Computed values

Crystal & Case & Functional & Remark & Thermochemical threshold energy at 0 K [eV] \\
\hline
gas-phase dissociative electron attachment e⁻ + SnEt3Cl → SnEt3⁻ + Cl & - & ωB97M-V//ωB97X-D3(BJ) & not checked against measurements & 2.69 \\
reaction RuHCl3(g) + e⁻ → RuCl3⁺(g) + H⁻(g) + e⁻ & - & r2SCAN-D4//ωB97X-D3(BJ) & not checked against measurements; a ground state's spin is unsure & 10.88 \\
the gas-phase dissociative ionization e⁻ + AuCl(CNMe) → Au(CNMe)⁺ + Cl + 2 e⁻ & CNMe: methyl isocyanide & r2SCAN-D4//ωB97X-D3(BJ) & not checked against measurements & 11.40 \\
gas-phase dissociative ionization e⁻ + BEt → B + C2H5⁺ + 2 e⁻ & - & PBE0-D3(BJ)//ωB97X-D3(BJ) & not checked against measurements & 11.85 \\
gas-phase dissociative electron attachment e⁻ + In(NHMe)3 → In(NHMe)2⁻ + NHMe & - & B2GP-PLYP-D3(BJ)//ωB97X-D3(BJ) & not checked against measurements & 0.78 \\
gas-phase ion-pair formation e⁻ + RhCp(CO)(CNMe) → RhCp(CO)⁺ + CNMe⁻ (as loosely held pieces) + e⁻ & CNMe: methyl isocyanide & PBE0-D3(BJ)//ωB97X-D3(BJ) & not checked against measurements & 9.55 \\
RhCl2 + Br⁺ + 2e⁻ channel in the electron ionization of gas-phase RhCl2Br & - & r2SCAN-D4//ωB97X-D3(BJ) & not checked against measurements; a ground state's spin is unsure & 13.71 \\
dissociative electron attachment to gas-phase CI yielding I⁻ and C & - & B2GP-PLYP-D3(BJ)//ωB97X-D3(BJ) & not checked against measurements & -0.33 \\
gas-phase ion-pair formation e⁻ + MoCl4(OtBu) → MoCl3(OtBu)⁺ + Cl⁻ + e⁻ & - & ωB97M-V//ωB97X-D3(BJ) & not checked against measurements & 6.60 \\
the gas-phase dissociative ionization e⁻ + Si(nBu)Cl3 → SiCl3⁺ + nBu + 2 e⁻ & - & B2GP-PLYP-D3(BJ)//ωB97X-D3(BJ) & not checked against measurements & 11.70 \\
gas-phase dissociative ionization e⁻ + CrO2Me2 → CrO2Me + CH3⁺ + 2 e⁻ & - & r2SCAN-D4//ωB97X-D3(BJ) & not checked against measurements; the double hybrid and the other functionals disagree & 12.58 \\
gas-phase dissociative ionization e⁻ + BMe2(NMe2) → BMe(NMe2) + CH3⁺ + 2 e⁻ & - & B2GP-PLYP-D3(BJ)//ωB97X-D3(BJ) & not checked against measurements & 14.01 \\
gas-phase dissociative electron attachment e⁻ + Si(NMe2)(OEt) → Si(OEt)⁻ + NMe2 & - & CCSD(T)//ωB97X-D3(BJ) & not checked against measurements & 3.57 \\
the gas-phase dissociative ionization e⁻ + SnFBr3 → SnBr3⁺ + F + 2 e⁻ & - & CCSD(T)//ωB97X-D3(BJ) & not checked against measurements & 12.85 \\
the gas-phase dissociative ionization e⁻ + ScCl3(OH2) → ScCl2(OH2)⁺ + Cl + 2 e⁻ & - & CCSD(T)//ωB97X-D3(BJ) & not checked against measurements & 11.58 \\
gas-phase dissociative ionization e⁻ + c-C6H12 → C6H11⁺ (SMILES [CH]1CCCCC1) + H + 2 e⁻ & parent molecule: cyclohexane & B2GP-PLYP-D3(BJ)//ωB97X-D3(BJ) & this method's mean absolute error is over its lab check's limit & 11.11 \\